Relaxed structures from a DFT study of the gas-phase ligand exchange Ir(acac)(cod) + AlI3 → Ir(cod)I + Al(acac)I2; acac: acetylacetonate, cod: 1,5-cyclooctadiene

They can include metastable forms and fragments. Learned potentials proposed many of the starting structures.

The products' complex (1 Al, 13 C, 19 H, 3 I, 1 Ir and 2 O atoms, singlet), relaxed in ωB97X-D3(BJ):
39
pbc="F F F"
Ir 1.347 -0.854 -0.323
C -2.759 2.726 -0.822
H -2.952 2.953 0.237
H -1.815 3.221 -1.102
H -3.572 3.118 -1.445
C -2.575 1.245 -0.984
O -1.733 0.709 -0.181
C -3.276 0.534 -1.966
H -3.974 1.074 -2.605
C -3.119 -0.846 -2.155
C -3.889 -1.576 -3.215
H -3.168 -1.995 -3.935
H -4.419 -2.423 -2.753
H -4.601 -0.927 -3.739
O -2.323 -1.573 -1.464
C 1.183 1.125 0.511
H 0.522 1.705 -0.138
C 2.499 0.92 0.05
H 2.743 1.343 -0.93
C 3.681 0.658 0.975
H 3.506 1.147 1.945
H 4.577 1.135 0.553
C 3.943 -0.845 1.157
H 4.51 -1.04 2.085
H 4.578 -1.203 0.33
C 2.676 -1.675 1.147
H 2.823 -2.731 0.894
C 1.476 -1.352 1.802
H 0.789 -2.183 1.981
C 1.291 -0.15 2.713
H 2.242 0.076 3.218
H 0.576 -0.425 3.502
C 0.754 1.078 1.961
H 1.059 2.014 2.464
H -0.345 1.058 1.978
Al -1.134 -1.023 -0.209
I 0.454 -3.247 -0.887
I -2.102 -1.802 1.98
I 0.528 0.03 -2.63

An intermediate (1 Al, 13 C, 19 H, 3 I, 1 Ir and 2 O atoms, singlet), relaxed in ωB97X-D3(BJ):
39
pbc="F F F"
Ir 0.334 -1.011 0.461
C -3.42 1.954 -1.269
H -3.064 2.759 -0.607
H -3.582 2.348 -2.28
H -4.375 1.59 -0.857
C -2.427 0.83 -1.246
O -2.127 0.364 -0.065
C -1.867 0.325 -2.394
H -2.196 0.75 -3.343
C -0.962 -0.791 -2.469
C -0.73 -1.388 -3.837
H -0.501 -0.599 -4.569
H 0.087 -2.12 -3.799
H -1.653 -1.889 -4.173
O -0.361 -1.324 -1.513
C 1.047 0.888 -0.029
H 0.434 1.271 -0.855
C 2.036 -0.077 -0.367
H 2.093 -0.37 -1.422
C 3.31 -0.29 0.44
H 4.137 -0.529 -0.244
H 3.593 0.648 0.942
C 3.129 -1.427 1.457
H 3.818 -1.314 2.313
H 3.382 -2.385 0.976
C 1.695 -1.529 1.942
H 1.439 -2.512 2.356
C 0.902 -0.433 2.39
H 0.107 -0.673 3.104
C 1.408 1.004 2.475
H 2.489 1.011 2.683
H 0.927 1.499 3.332
C 1.08 1.785 1.192
H 0.078 2.229 1.293
H 1.786 2.622 1.038
Al -2.823 -0.443 1.321
I -2.488 0.902 3.368
I -1.539 -2.674 1.404
I -5.196 -1.001 0.852

An intermediate (1 Al, 13 C, 19 H, 3 I, 1 Ir and 2 O atoms, singlet), relaxed in ωB97X-D3(BJ):
39
pbc="F F F"
Ir 0.396 -0.825 0.099
C -3.983 -1.092 0.474
H -4.574 -0.253 0.871
H -4.529 -1.5 -0.392
H -3.87 -1.875 1.235
C -2.635 -0.617 0.005
O -1.642 -1.296 0.337
C -2.595 0.579 -0.809
H -3.476 1.222 -0.787
C -1.62 0.873 -1.716
C -1.678 2.058 -2.628
H -0.747 2.637 -2.525
H -1.73 1.704 -3.67
H -2.544 2.7 -2.42
O -0.556 0.096 -1.889
C 0.572 -0.908 2.139
H -0.263 -1.484 2.56
C 0.251 0.445 1.718
H -0.786 0.767 1.888
C 1.273 1.582 1.726
H 0.767 2.53 1.962
H 2.007 1.428 2.533
C 1.965 1.695 0.358
H 2.968 2.153 0.442
H 1.374 2.363 -0.29
C 2.056 0.354 -0.35
H 2.146 0.421 -1.443
C 2.514 -0.846 0.249
H 2.913 -1.601 -0.435
C 3.043 -0.925 1.678
H 3.48 0.044 1.963
H 3.87 -1.65 1.715
C 1.932 -1.34 2.652
H 1.916 -2.438 2.74
H 2.117 -0.946 3.668
Al -0.197 -1.119 -3.147
I 0.582 -2.992 -1.639
I 1.621 -0.285 -4.596
I -2.338 -1.656 -4.275
